First-principles data

* pristine Cu2O(111), ordered monolayer of the sulfonic acid C6H6O3S (R-SO3H → RSO3* + H*, R = phenyl, H* on a surface anion), 4.84 molecules per square nanometre, with 3 in the computational cell: r2SCAN+rVV10 on rev-vdW-DF2 geometries (remark: not checked against measurements; a non-stoichiometric surface may be more stable; not every molecule is bonded to the surface; protons moved, so the layer isn't quite the equation's product; includes a rearrangement of the surface) grafting energy per molecule from the vapour onto the ungrafted surface (favourable when negative) -1.99 eV
* β-Si3N4(0001) surface bearing 6.0 OH and 6.0 NH per square nanometer, ordered monolayer of the aminosilane C22H49NSi (O-H* + R-SiMe2(NMe2) → O-SiMe2R* + HNMe2, R = octadecyl), 2 molecules per square nanometre, with 1 in the computational cell: r2SCAN+rVV10 on rev-vdW-DF2 geometries (remark: not checked against measurements) grafting energy per molecule from the vapour onto the ungrafted surface (favourable when negative) -2.17 eV
* bare Co(0001), ordered monolayer of the carboxylic acid C7H6O2 (R-COOH → RCOO* + ½ H2, R = phenyl), 3.81 molecules per nm², 2 per cell: BEEF-vdW on rev-vdW-DF2 geometries (remark: not checked against measurements) grafting energy per molecule from the vapour onto the ungrafted surface (favourable when negative) -1.05 eV, work function of the unfunctionalized surface 5.14 eV
* bare Cu(100), ordered monolayer of the carboxylic acid C11H5F17O2 (R-COOH → RCOO* + ½ H2, R = 1H,1H,2H,2H-perfluorodecyl), 3.16 molecules per nm², 1 per cell: rev-vdW-DF2 (remark: not checked against measurements) grafting energy per molecule from the vapour onto the ungrafted surface (favourable when negative) -1.43 eV, energy change per unit area on reaction of the gas with the uncoated surface (negative if energy is released) -4.5 eV/nm², work function of the unfunctionalized surface 4.81 eV
* α-quartz SiO2(0001) with 9.7 geminal silanols per nm², ordered monolayer of the aminosilane C16H37NSi (O-H* + R-SiMe2(NMe2) → O-SiMe2R* + HNMe2, R = dodecyl), 3.25 molecules per nm², 2 per cell: BEEF-vdW on rev-vdW-DF2 geometries (remark: not checked against measurements) grafting energy per molecule from the vapour onto the ungrafted surface (favourable when negative) -0.65 eV
* pristine m-HfO2(-111), ordered monolayer of the thiol C6H6S (R-SH → RS* + H*, R = phenyl, H* on a surface anion), 2.29 molecules per square nanometre, with 1 in the computational cell: BEEF-vdW on rev-vdW-DF2 geometries (remark: not checked against measurements) grafting energy per molecule from the vapour onto the ungrafted surface (favourable when negative) -1.47 eV
* bare anatase TiO2(101), ordered monolayer of the thiol C18H38S (R-SH → RS* + H*, R = octadecyl, H* on a surface anion), 5.17 molecules per nm², 2 per cell: rev-vdW-DF2 (remark: not checked against measurements; not every molecule is bonded to the surface; protons moved, so the layer isn't quite the equation's product) grafting energy per molecule from the vapour onto the ungrafted surface (favourable when negative) -2.15 eV, energy change per unit area on reaction of the gas with the uncoated surface (negative if energy is released) -11.1 eV/nm²
* bare TiN(100), ordered monolayer of the thiol C11H24OS (R-SH → RS* + ½ H2, R = 11-hydroxyundecyl), 3.2 molecules per nm², 2 per cell: rev-vdW-DF2 (remark: not checked against measurements) grafting energy per molecule from the vapour onto the ungrafted surface (favourable when negative) -2.10 eV, energy change per unit area on reaction of the gas with the uncoated surface (negative if energy is released) -6.7 eV/nm², work function of the unfunctionalized surface 3.18 eV
* clean molybdenum (110) surface, ordered monolayer of the thiol C6H5F9S (R-SH → RS* + ½ H2, R = 1H,1H,2H,2H-perfluorohexyl), 2.86 molecules per square nanometre, with 1 in the computational cell: rev-vdW-DF2 (remark: not checked against measurements) grafting energy per molecule from the vapour onto the ungrafted surface (favourable when negative) -2.92 eV, energy change per unit area on reaction of the gas with the uncoated surface (negative if energy is released) -8.4 eV/nm², work function of the unfunctionalized surface 4.83 eV
* bare Ru(0001), ordered monolayer of the carboxylic acid C11H5F17O2 (R-COOH → RCOO* + ½ H2, R = 1H,1H,2H,2H-perfluorodecyl), 2.27 molecules per nm², 1 per cell: r2SCAN+rVV10 on rev-vdW-DF2 geometries (remark: not checked against measurements) grafting energy per molecule from the vapour onto the ungrafted surface (favourable when negative) -2.13 eV, work function of the unfunctionalized surface 5.16 eV
* clean tungsten (110) surface, ordered monolayer of the amine C12H27N (R-NH2 → RNH2*, R = dodecyl), 4.72 molecules per square nanometre, with 1 in the computational cell: rev-vdW-DF2 (remark: not checked against measurements) grafting energy per molecule from the vapour onto the ungrafted surface (favourable when negative) -2.06 eV, energy change per unit area on reaction of the gas with the uncoated surface (negative if energy is released) -9.7 eV/nm², work function of the unfunctionalized surface 5.07 eV
* pristine m-WO3(001), ordered monolayer of the amine C12H27N (R-NH2 → RNH2*, R = dodecyl), 1.84 molecules per square nanometre, with 1 in the computational cell: BEEF-vdW on rev-vdW-DF2 geometries (remark: not checked against measurements) grafting energy per molecule from the vapour onto the ungrafted surface (favourable when negative) -1.81 eV